DFT results

D022-TiGa3 (I4/mmm) by DFT (PBEsol) (remark: not checked against measurements) -> squared Drude plasma frequency (ħω_p)² along a 23.2 eV², ħ²ω_p² (Drude, E ∥ c) 18.7 eV²
tetragonal Ta3Be2 (#127) by r2SCAN + spin-orbit coupling (remark: not checked against measurements) -> squared Drude plasma frequency (ħω_p)² along a 15.6 eV², ħ²ω_p² (Drude, E ∥ c) 32.0 eV²
C15 TiCr2 by r2SCAN meta-GGA (remark: not checked against measurements) -> square of the Drude plasma energy, (ħω_p)² 17.5 eV²
CrB-type NiB by r2SCAN meta-GGA (remark: not checked against measurements) -> squared Drude plasma frequency (ħω_p)² along a 18.7 eV², square of the intraband plasma energy along the b axis 27.0 eV², ħ²ω_p² (Drude, E ∥ c) 32.4 eV²
orthorhombic CuS2 (#58) by RPBE (remark: not checked against measurements) -> squared Drude plasma frequency (ħω_p)² along a 28.2 eV², square of the intraband plasma energy along the b axis 17.0 eV², ħ²ω_p² (Drude, E ∥ c) 20.1 eV²
rhombohedral Y2Rh3Ge (#166) by r2SCAN meta-GGA (remark: not checked against measurements) -> squared Drude plasma frequency (ħω_p)² along a 12.1 eV², ħ²ω_p² (Drude, E ∥ c) 33.1 eV²
Al8Mo3 (C2/m) by r2SCAN meta-GGA (remark: not checked against measurements; it has a gap in HSE06, so may be no metal) -> squared Drude plasma frequency in energy units, xx, along a 0.226 eV², squared Drude plasma frequency in energy units, yy, along b 0.117 eV², (ħω_p,zz)² 0.235 eV²
fluorite-type AuGa2 by r2SCAN meta-GGA (remark: not checked against measurements) -> square of the Drude plasma energy, (ħω_p)² 59.8 eV²